Simulation summary

- 4H-SiC in P63mc, Mg on Si's site next to interstitial F, 4H polytype, charge 0, spin 1/2, on the quasi-cubic site of Si, about Cs symmetry, nucleus: C with 3 Si at 1.81 to 1.83 Å and 1 Mg at 2.02 Å, 3.61 Å from the atom with the most spin, mean of 2 alike: DFT-HSE06 ¹³C Fermi contact term a 3.29 MHz, anisotropic ¹³C HFC A_aniso (A∥ = A_iso + 2A_aniso) 3.87 MHz, spin-up minus spin-down electron count in the atom's Voronoi cell 0.034 electrons, l = 0 projected spin population in the atom's PAW sphere 0.002 electrons, p-orbital spin population in the atom's PAW sphere 0.021 electrons
- carbon in Fd-3m, Se_C, charge +1, spin 1/2, about Cs symmetry, nucleus: C with 3 C at 1.49 to 1.54 Å and 1 Se at 1.80 Å, 1.8 Å from the atom with the most spin, mean of 2 alike: PBEsol on HSE06 geometries ¹³C Fermi contact term a 73.1 MHz, anisotropic ¹³C HFC A_aniso (A∥ = A_iso + 2A_aniso) 14.5 MHz, spin-up minus spin-down electron count in the atom's Voronoi cell 0.124 electrons